Simulation summary

Within revPBE, ordered In$_{0.6}$Ga$_{0.4}$P (Imm2) (remark: doubtful: it includes the strain energy of another functional's geometry) is found to have an enthalpy of formation of -0.31 eV atom⁻¹.
Within SevenNet-0 (machine-learned potential), PtLiNaH$_4$ (I$\bar{4}$m2) (remark: doubtful: it relaxed to a cell whose proportions differ from the given one's by over 8%) is found to have an enthalpy of formation of -0.40 eV atom⁻¹.
Sn$_4$Pt$_3$PdTi$_4$ (P$\bar{4}$3m) was studied in r2SCAN, where its enthalpy of formation equals -0.87 eV atom⁻¹.
Within LDA, ordered Mg$_{0.5}$Zn$_{0.5}$Cl$_2$ (Pc) is found to have an enthalpy of formation of -1.67 eV atom⁻¹.
NiPdGe$_2$ (Pmn2$_1$) was studied in SevenNet-0 (machine-learned potential), where its enthalpy of formation equals -0.35 eV atom⁻¹.
Within LDA, GeTiO3 (R-3) (remark: doubtful: it includes the strain energy of another functional's geometry) is found to have an enthalpy of formation of -2.59 eV atom⁻¹.
Within PET-OMat-S+D3(BJ) (machine-learned potential), WSeTe (Pm) is found to have an enthalpy of formation of -0.30 eV atom⁻¹.
ordered ThSi$_{0.5}$Ge$_{0.5}$ (Pmc2$_1$) was studied in r2SCAN, where its enthalpy of formation equals -0.76 eV atom⁻¹.